Calculations on CaPt5 [P6/mmm] with r2SCAN + SOC + Boltzmann transport (remark: the same calculation in r2SCAN missed its lab check) yield a ρa(673 K), phonon-limited of 68.2 μΩ cm, a phonon-limited electrical resistivity along c at 673 K of 47.6 μΩ cm and a direction-averaged phonon-limited resistivity at 673 K of 59.6 μΩ cm.
Calculations on a Zn atom (bonded to 5 O; to 3 O without the defect; 3.73 Å from the defect) at an O vacancy holding one H (charge -1; as H on metal; the missing O was bonded to 1 In and 3 Zn; nearest metals Zn at 1.9 Å, Zn at 2.0 Å, Zn at 2.1 Å, In at 2.1 Å and Zn at 3.0 Å) in amorphous indium-zinc oxide (1:3 In:Zn) with LAK on r2SCAN geometries (remark: such values missed their lab check; a learned potential made the glass; it may ionize in a larger cell; metals trap two of the electrons, and in HSE06 such forms are almost never as stable as charge +1) yield a ⁶⁷Zn NMR quadrupolar coupling parameter C_Q of 16.7 MHz.
Calculations on gaseous PdCp⁻ (singlet, rearranged, anion of: (cyclopentadienyl)palladium) with ωB97X-D3(BJ) yield a distance between the closest pair of palladium and carbon atoms of 2.145 Å.
Calculations on a hafnium dopant on an aluminum site in NiAl (nickel monoaluminide) [Pm3̄m, cubic] with optB86b-vdW on r2SCAN geometries (remark: not checked against measurements) yield a Hf impurity formation energy, referenced to bulk Hf and bulk Al of 0.77 eV.
Calculations on the reaction 2 MoOF4(g) + 3 HCHO(g) → Mo(s) + MoO2F2(g) + 3 CO(g) + 6 HF(g) with r2SCAN+rVV10//rev-vdW-DF2 (remark: this method missed its lab check, putting depositions too far uphill) yield a ΔE_rxn (electronic) of 3.64 eV, a ΔG_rxn (200 °C, each gas at 1 bar) of 0.17 eV, a ΔG_rxn (300 °C, each gas at 1 bar) of -0.52 eV and a ΔG_rxn (400 °C, each gas at 1 bar) of -1.21 eV.
With LAK on r2SCAN geometries, we obtain for a Ga atom (neighbours O at 1.79, 1.82 and 1.88 Å; nearest metal Zn at 3.10 Å; 1.86 Å from the defect) with the most spin in its sphere at an O vacancy (charge +1; the missing O was bonded to 1 In, 1 Ga and 2 Zn; nearest metals Ga at 1.9 Å, Zn at 2.0 Å, In at 2.5 Å, Zn at 2.6 Å and Zn at 3.3 Å) in a-InGaZnO₄ (remark: not checked against measurements; a learned potential made the glass; it may ionize in a larger cell; the isotropic part lacks core polarization; this form is never the stable one in HSE06) a Ga-69 isotropic HFCC of 1177 MHz, a ⁶⁹Ga principal hyperfine coupling (smallest in magnitude) of 1121 MHz, a principal ⁶⁹Ga HFCC (middle in magnitude) of 1124 MHz and a principal value of A(⁶⁹Ga) with the largest magnitude of 1286 MHz.
With harmonic transition-state theory on RPBE//rev-vdW-DF2, we obtain for the reaction cyclo[C(C(C)(CH2))CCC(CH2)CHCH]* → cyclo[C(CH2)CCCCHCH]* + CH2CC* on Ru(10-15) a base-10 logarithm of the forward reaction rate constant in s⁻¹ at 200 °C of -0.6, a base-10 logarithm of the forward reaction rate constant in s⁻¹ at 300 °C of 1.8, a base-10 logarithm of the forward reaction rate constant in s⁻¹ at 400 °C of 3.6 and a log10 of the reverse reaction rate per site in s⁻¹ at unit coverages and 300 °C of 3.5.
Calculations on gaseous Sn(SiH3)3⁻ (singlet, anion of: tris(silyl)tin) with ωB97X-D3(BJ) yield a Hirshfeld charge of the tin atom of -0.23 e and a Hirshfeld charge on each silyl ligand of -0.26 e.
With PBEsol, we obtain for Al-substituted m-phase HfO₂ (P21/c) with an Al cation fraction of 6.25% and a compensating O-vacancy fraction of 1.56% (on a (001) polar-phase template at 0% epitaxial strain, in its own energetically favored orientation, one Hf₃₀Al₂O₆₃ quasirandom configuration) (remark: not checked against measurements) a shortest lattice parameter of the pseudocubic cell of 4.998 Å, a median of the three pseudocubic lattice parameters of 5.219 Å and a largest pseudocubic lattice parameter of 5.251 Å.
Calculations on nitrogen at an interstitial site in monoclinic gallium oxide (net magnetization 0 μB (q = +3), 1 μB (q = +2), metastable geometry for q = +3) with HISS (remark: the same atoms are lower as another defect; such values missed their lab check) yield a lattice relaxation energy in charge state +3, starting from the relaxed structure of charge state +2 of 1.68 eV, a Huang–Rhys factor in charge state +3, starting from the geometry of charge state +2 of 41, an energy of the effective phonon mode at charge +3, 1D configuration coordinate for the +3/+2 transition of 37 meV, a lattice relaxation energy in charge state +2, starting from the relaxed structure of charge state +3 of 1.80 eV, a Huang–Rhys factor in charge state +2, starting from the geometry of charge state +3 of 41 and an energy of the effective phonon mode at charge +2, 1D configuration coordinate for the +3/+2 transition of 40 meV.
Calculations on an isolated pair of neutral He and W atoms (lowest electronic state found, relative to the separate atoms) with scalar-relativistic ωB97M-V (remark: not checked against measurements; lacks spin-orbit coupling, which matters here) yield an interaction energy at a separation of 1.2 Å of 8.190 eV, an interaction energy at a separation of 1.3 Å of 5.126 eV, an interaction energy at a separation of 1.4 Å of 3.252 eV, an interaction energy at a separation of 1.5 Å of 2.131 eV, an interaction energy at a separation of 1.6 Å of 1.476 eV and an interaction energy at a separation of 1.8 Å of 0.881 eV.
Calculations on thermal ALD of NiSi2 on Si-terminated NiSi2(111) from Ni(CH2CHCH2)Cp, then Si2Cl6, then H2 (doses: 10 Pa for 2 s then 100 Pa for 10 s then 100 Pa for 10 s, with 5 s purges) with a mean-field microkinetic model on optB88-vdW//rev-vdW-DF2 (worse than guessing on published processes) (remark: this model missed its lab check; growth from the precursor alone may be false; the model has no sink for the precursor's carbon, so any that stays limits growth; saturation is unsure, as dense layers rebuild the surface; no growth of NiSi2, with solid C favoured; that may be false, as this functional puts deposition too far uphill; not yet steady) yield a net Ni GPC at 200 °C of 0.019 atoms/nm², a net Si GPC at 200 °C of 0.0087 atoms/nm², a net Ni GPC at 300 °C of 0.063 atoms/nm² and a net Si GPC at 300 °C of 0.017 atoms/nm².
Calculations on interstitial H at the coincidence interface of NiAl(110) with bcc Ta(110) (area per solute 0.70 nm², surface cell ratio 2:3, relative rotation 0°, residual Ta strain 0.1% / 0.1%) with RPBE (remark: the same calculation in r2SCAN missed its lab check; an idealized interface, with no sites tried inside the Ta; the conductor would break within itself first) yield a Rice-Wang strengthening energy per solute atom (positive = strengthening, negative = embrittling), solute remaining on the Ta surface of -0.74 eV.
With r2SCAN, we obtain for an O atom (bonded to 2 In and 2 Zn; 3.24 Å from the defect) at an O vacancy holding one H (charge -1; as H on metal; the missing O was bonded to 2 In and 2 Zn; nearest metals In at 2.1 Å, Zn at 2.2 Å, Zn at 2.3 Å, In at 2.4 Å and In at 2.8 Å) in amorphous phase of In-Ga-Zn-O with 4:2:3 cation stoichiometry (remark: not checked against measurements; a learned potential made the glass; it may ionize in a larger cell; metals trap two of the electrons, and in HSE06 such forms are almost never as stable as charge +1; without the cell's charged background, about 0.2 eV higher per unit of positive charge; with the core hole its sign may differ) an initial-state O 1s core-level shift (CLS) from the mean O binding energy in the defect-free film of 0.02 eV and an initial-state O 1s core-level binding energy shift relative to the same atom in the defect-free structure of 0.08 eV.
Calculations on the decomposition of chemisorbed or physisorbed C₂H₂ to surface-bound CHC and H on Al/Rh-terminated RhAl(110) with rev-vdW-DF2 (remark: this method missed its lab check) yield an Ea from the adsorbed reactant of 1.49 eV and an Ea,app (from the gas-phase reactant) of -0.89 eV.
Calculations on hydrogen interstitial defect in a-In-Ga-O, In/Ga = 2/1 (averaged over sites) with r2SCAN (remark: a learned potential made the glass; not checked against measurements; the RPA puts such levels lower in energy) yield a charge transition level ε(+1/-1) below the CBM with the -1 state restricted to the hydride of -1.29 eV.
With ωB97M-V//ωB97X-D3(BJ), we obtain for the gas-phase dissociative electron attachment e⁻ + SiF2(OEt) → SiF(OEt) + F⁻ (remark: not checked against measurements) a 0 K thermochemical limit for the reaction of 0.96 eV.
Calculations on a surface Cu atom (bonded to 9 Cu, and to N of the adsorbate; 0.1 Å above the adsorbate-free surface's top heavy atom) beside reacted N2O (split into N2 (on Cu) and O (on Cu)) on bare Cu(111) slab (θ = 1.14 nm⁻²) with r2SCAN on r2SCAN+rVV10 geometries (remark: other products may be lower) yield a Cu Bader charge (ground state) of 0.19 e and a QTAIM charge of Cu in the presence of the core hole, including the hole's charge of 0.67 e.
With RPBE//rev-vdW-DF2, we obtain for TiCpCl3 adsorbed on Al-terminated γ-TiAl(110) (remark: the same calculation in rev-vdW-DF2 missed its lab check; may include the slab's own magnetism) an adsorption energy E_ads (negative = bound) of -0.22 eV and a formation energy w.r.t. Ti(s) + CH₄(g) + HCl(g) + H₂(g) of 1.88 eV.
With rev-vdW-DF2, we obtain for AlF₂ on Rh(211) a q_Bader(ads) of 0.51 e, a work function shift on adsorption at 1 adsorbate per 1.07 nm² of 0.60 eV and a highest harmonic wavenumber of the adsorbate of 771 cm⁻¹.
Calculations on F occupying the oxygen site in amorphous 5:1:6 In-Ga-Zn oxide (O site, originally CN = 3 with r(O–In) = 2.14, 2.20, 2.21 Å) with r2SCAN (remark: a learned potential made the glass; not checked against measurements; one site in one model) yield a ΔE_rxn of O vacancy filling (½F₂ reference, charge 0 → +1, EF = EC, negative when favored) of -4.83 eV and a ΔE_rxn of O vacancy filling (½F₂ reference, charge +2 → +1, EF = EC, negative when favored) of -4.07 eV.
Calculations on a surface Al atom (bonded to 6 Al, and to Mo of the adsorbate; 0.4 Å above the adsorbate-free surface's top heavy atom) beside reacted MoO2Cl2 (split into ClMo (on Al), 2 × O (on Al) and Cl (on Al)) on bare Al(111) slab (θ = 0.91 nm⁻²) with r2SCAN+rVV10 (remark: other products may be lower) yield a minimum Al–Al bond length of 2.74 Å, a d_max(Al–Al) of 2.93 Å and an Al–Mo bond length to the adsorbate of 2.69 Å.
With PBE0-D3(BJ)/SMD//B3LYP-D4 with no outer waters and a literature proton hydration energy, we obtain for the acid dissociation equilibrium H₂S₂O₃ ⇌ H⁺ + HS₂O₃⁻ in aqueous solution (ligand, in any protonation state: thiosulfate) (remark: the same calculation in ωB97M-V/SMD missed its lab check; the method's mean absolute error on like measurements is 3.8 log units) a negative base-10 logarithm of the acid dissociation constant at 25 °C of -9.6.
Calculations on CH₄ on 4H-SiC(0001) terminated by one OH group per surface Si atom (molecular adsorption, coverage 1.02 nm⁻²) with RPBE-D3//r2SCAN+rVV10 (remark: not checked against measurements; an idealized termination) yield an adsorption energy (negative if bound) of -0.14 eV.